First-principles data

Measurements on Co on TiC find a work of adhesion of 3.64 J/m² (liquid metal (wetting), wetting experiments). Within r2SCAN+rVV10, Co(0001) on a TiC(001) substrate is found to have a work of separation W_sep of 3.33 J m⁻², an adhesion energy W_ad (capped at twice the metal's surface energy) of 3.33 J m⁻², an equilibrium contact angle of 72 deg and an interlayer distance at the interface of 1.78 Å. Within r2SCAN+rVV10, trigonal Ge2Sb2Te5(0001)/hexagonal CdS(0001)A is found to have a work of separation W_sep of 0.37 J m⁻², a closest atomic contact across the interface of 3.18 Å and an interface dipole Δ of -0.55 eV. rhombohedral HgIn(11-20)/hexagonal SrCuAs(10-10) was studied in r2SCAN+rVV10 (remark: this method failed a lab check: work of separation), where its work of separation W_sep equals 1.14 J m⁻². CuPd(110) on HfO2(101) (tetragonal zirconia structure) was studied in r2SCAN+rVV10 (remark: this method failed a lab check: a work of adhesion's change between two substrates), where its work of separation W_sep equals 1.26 J m⁻², its adhesion energy W_ad (capped at twice the metal's surface energy) equals 1.26 J m⁻² and its equilibrium contact angle equals 111 deg.